[DFT-PBE] PdBa2Cl2 (space group P-3m1): enthalpy of formation = -1.68 eV atom⁻¹
[DFT-r2SCAN] Ru2WGd (space group Fm-3m): max. atomic moment = 7.02 μ_B, saturation magnetization = 1.07 T, abs((N_↑ − N_↓)/(N_↑ + N_↓)) at EF = 47 %, FM stabilisation energy against the most favourable competing order = 41 meV per magnetic atom
[r2SCAN+rVV10] Tl2SiTe3 (space group P-1): density = 6.70 g/cc, ΔE vs. competing phases = 22 meV atom⁻¹, cohesive energy = 3.08 eV atom⁻¹
[the learned potential PET-MAD, at its own relaxed structure and not DFT's] Ac3SiBi2 (space group P-3m1): MLIP-relaxed volume = 39.00 Å³ per atom, MLIP formation energy (MLIP-relaxed structures) = -0.954 eV atom⁻¹, ΔE_MLIP vs. competing phases (all phases MLIP-relaxed) = 65 meV atom⁻¹
[DFT-r2SCAN] CsAuF4 (space group P4/mbm): magnetization M = 0.00 Bohr magnetons per atom
[DFT-r2SCAN] Cu2Ca (space group P6/mmm): volume per atom = 19.3 Å³ per atom
[DFT-r2SCAN] Pt3K2Se4 (space group Fmmm): volume per atom = 26.5 Å³ per atom
[DFT-HSE06] AlCa2AsO6 (space group R-3): theoretical band gap = 4.58 eV
[DFT-r2SCAN] KN2 (space group I4/mmm): density = 2.01 g/cc, cohesive energy = 3.68 eV atom⁻¹, DOS(EF) = 0.557 per eV per atom
[DFT-r2SCAN] ordered Sn0.1Ge0.8Si0.1 (space group P1), spin-restricted: theoretical smallest direct gap = 0.46 eV
[r2SCAN+rVV10] CuCsBr2 (space group Cmcm): magnetization M = 0.00 Bohr magnetons per atom
[r2SCAN+U] FeNaF4 (space group C2/c): magnetization M = 0.00 Bohr magnetons per atom
[DFT-r2SCAN] InFe13Pr6 (space group I4/mcm): density = 7.04 g/cc, ΔE vs. competing phases = 32 meV atom⁻¹, DOS(EF) = 0.83 per eV per atom
[HSEsol] Pd5K10Cl24 (space group P4mm): volume per atom = 27.6 Å³ per atom
[DFT-r2SCAN] FeTiSiO5 (space group Cc): max. atomic moment = 3.54 μ_B, saturation magnetization = 0.00 T, FM stabilisation energy against the most favourable competing order = -19 meV per magnetic atom
[DFT-PBE] CdCu2Y2Te5 (space group R3m): magnetization M = 0.00 Bohr magnetons per atom